Simulation summary

Compound; Symmetry; System; Method; Remark; Total magnetic moment per atom [μB/atom]; experimental value
FeTaB; No. 63; pressure: 8 GPa; HSE06; -; 0.8; -
Cr7Ni; Im-3m; -; PBEsol; doubtful; 0.3; -
Ca2Fe2Cu; Immm; -; r2SCAN; not the ground state; 1.0; -
Co2B; I4/mcm; -0.5% uniaxial strain along [110]; SOGGA11; -; 0.7; unstrained Co2B (I4/mcm): saturation moment per atom 0.507 μB (printed per 3d atom)
MnPd8; No. 139; FM ordering; PBEsol; -; 0.6; -
MnRb3O4; No. 121; -; mBEEF; -; 0.2; -
Rh2MnY; No. 47; -; r2SCAN; -; 0.0; -
CoV; No. 221; -; HSE03; -; 1.0; -
FeIr3; Pm-3m; -0.8% uniaxial strain along [001]; PBEsol; -; 0.0; -
Pd6MnTi; No. 123; -; LDA; -; 0.5; -
Mn5B2; C2/c; +1% uniaxial strain along [010]; HSE12s; doubtful: the result may owe much to the strain of another method's geometry; 2.3; -
Al2Cr3C2; No. 65; -; r2SCAN; not the ground state; 0.8; -